Calculated properties

compound & symmetry & case & theory & remark & result \\
\hline
gaseous La & - & name: lanthanum atom & ωB97M-V//ωB97X-D3(BJ) & not checked against measurements; an atom's spin-orbit lowering may be too small & adiabatic ionisation energy 5.50 eV \\
dissociative electron capture by gaseous SiCl3(OAc) to give SiCl2(OAc) + Cl⁻ & - & - & PBE0-D3(BJ)//ωB97X-D3(BJ) & not checked against measurements & 0 K thermochemical threshold energy 1.11 eV \\
clean W(110) surface & - & reaction SiH3(NSi2H6) → SiH2(NSi2H6)* + H* at a full inhibitor layer of aniline (bound by aniline → C6H6N* + ½ H2; 2.0 per nm²), 1.48 nm² cell, gas at 10 Pa & transition-state theory on r2SCAN+rVV10 & not checked against measurements; from a constrained structure, not a true saddle; with estimated vibrations & log10 γ (γ = reaction probability per collision) at 250 °C 0.0 \\
C & Fd-3m & Mo on C's site & r2SCAN & the spin is unsure & number of unpaired electrons per defect of charge +2 0.0; number of unpaired electrons per defect of charge +1 1; number of unpaired electrons per defect of charge 0 2; number of unpaired electrons per defect of charge -1 1; μ_Mo in the PAW sphere at defect charge state q = +1 0.85 μB; μ_Mo in the PAW sphere at defect charge state q = 0 1.64 μB \\
SiC & #186 & substitutional Sn on the Si site at the (6,2) double Shockley stacking fault on the (0001) plane, 4H polytype, Zhdanov numbers counted towards the Si face, charge 0, relative to its hexagonal site in the bulk & PBEsol on rescaled r2SCAN geometries (VASP) & not checked against measurements & relative energy of the site in a cubic-stacked layer 0.9 Å from the fault centre towards the anion-terminated face 0.037 eV; E_seg (cubic stacking, 1.6 Å from the fault midplane toward the cation face) 0.036 eV \\
a 2-atom Au cluster on a free monolayer of MoS2, with one top S in 16 missing & - & lowest form found, unreacted with the surface & r2SCAN+rVV10 & this method missed its lab check; each separated part has a vacancy of its own & binding energy per atom relative to isolated adatoms (positive = bound) -0.42 eV; E_(N−1) + E1 − EN (adsorbed clusters and isolated adatom) -0.84 eV \\
NiSi & #62 & random substitution of nickel by silicon, 3.1 per 100 lattice sites, or 6% of the Ni sites & PBEsol & a cell changed shape, which a film might not allow & r.m.s. atomic displacement √⟨u²⟩ relative to the lattice sites 0.10 Å; largest principal strain against the perfect crystal at equal volume (in any cell, uncertain by up to 2 points) 3.1 % \\
vitreous Si3N4 & - & one He atom, at one cell's bottleneck, in a ring of 4 Si and 4 N atoms, centred 1.75 Å from the nearest atom of the undisturbed glass, closest contact He to N 1.98 Å & r2SCAN+rVV10 & a learned potential made the glass & hopping distance for the barrier crossing 6.5 Å; net displacement of the most displaced host atom in the barrier-crossing event 0.2 Å; single-jump Ea from the less stable side (coarser settings) 1.29 eV; energy barrier for that single jump from its lower-energy side at coarser settings 1.61 eV \\